Simulation summary

## the aqueous oxidation of the Si-Si bond of SiH3-SiH3 (a cluster model of silicon) by H2O2 with HCl, 3 further explicit waters, etchant at 1 mol/L, its parts already together, multistep oxidation
DLPNO-CCSD(T)/CBS//B3LYP-D4 plus ωB97M-V/SMD solvation results
remark: this method missed its lab check; in ωB97M-V/SMD it lies below a neighboring minimum, so is no barrier from that side
Gibbs energy of the second transition state relative to the separated reactants (Si-O forms, Si-Si breaks and O-O breaks, 25 °C): 137.3 kJ/mol

## Ag adatom on Rh(110)
transition-state theory on RPBE with PBEsol's prefactor results
remark: the same calculation in r2SCAN+rVV10 missed its lab check on barriers; the prefactor is assumed, and may be tenfold off
rate per path of exchange with a surface atom (25 °C): 4.2e-05 s⁻¹
rate per path of exchange with a surface atom (100 °C): 0.093 s⁻¹
rate per path of exchange with a surface atom (250 °C): 610 s⁻¹
rate per path of exchange with a surface atom (400 °C): 80000 s⁻¹

## InGaZnO4, O PKA, Ga/Zn-ordered layered cell with b shortest and c longest, coordinated by 1 Ga and 3 In, 182-atom cell, 0 K, kick direction [1 -0.25 -0.31], 65° off the closest bond direction, missing the O atom 4.5 Å downrange by 0.7 Å, one MD trajectory at 13.1 eV recoil energy
r²SCAN results
remark: not checked against measurements; may depend on the k-points and the cell's size
energy stored in the relaxed damage: 6.21 eV

## subsurface interstitial O under the Co/Si-terminated CoSi2(110) surface, the most weakly bound atom of an adsorbed layer of 4.9 O atoms/nm² (4 per cell), with the others left on the surface, most stable site up to 2.15 Å deep
BEEF-vdW on rescaled rev-vdW-DF2 geometries results
remark: the same calculation in rev-vdW-DF2 missed its lab check on pure metals; a whole plane shifted sideways, so it may depend on the slab's size
energy relative to O on the surface: 2.28 eV

## hydroxylated α-Al2O3(1-102), with 4.1 terminal OH and 4.1 bridging OH per nm², Br atom (bonded to Al of the surface; accepting an H bond from O) of reacted HBr (split into Br (on Al) and H (on O)), coverage 0.82 per nm²
r²SCAN ΔSCF on r²SCAN+rVV10 geometries results
remark: not checked against measurements; other products may be lower
core-level Br 3d5/2 binding-energy shift (relative to Br bonded to H in gaseous HBr): -3.64 eV
initial-state part of the Br 3d5/2 shift (relative to Br bonded to H in gaseous HBr): -1.74 eV
final-state (screening) part of the Br 3d5/2 shift (relative to Br bonded to H in gaseous HBr): -1.90 eV

## amorphous In-Zn oxide (In:Zn = 2:1), In atom (bonded to 5 O at 2.04 to 2.24 Å), defect-free, quenched sample 4
HSE06 on r²SCAN geometries results
remark: such values missed their lab check, which had only other elements; a learned potential made the glass; the sign means little, as η is near 1
quadrupole coupling C_Q of ¹¹⁵In: -251 MHz

## Sc in place of one Si atom 5.0 Å below the Ni/Si-terminated NiSi(010) surface, axes b < a < c
rev-vdW-DF2 results
remark: this method missed its lab check on pure metals
substitution energy (Sc taken from solid Sc, Si returned to solid Si): 0.29 eV

## thermal ALD of Ir on Ir(111) from Ir(hfac)(CO)2, then HCHO, doses: 10 Pa for 2 s then 100 Pa for 10 s, with 5 s purges, hfac: hexafluoroacetylacetonate
a mean-field microkinetic model on rev-vdW-DF2 (worse than guessing on published processes) results
remark: this model missed its lab check; the model has no sink for the precursor's carbon, so any that stays limits growth; no growth of Ir, with solid C favoured; that may be false, as this functional puts deposition too far uphill; not yet steady; a gap in growth may be false, as a full layer can jam in the model
net Ir growth per cycle (300 °C): 0.039 atoms/nm²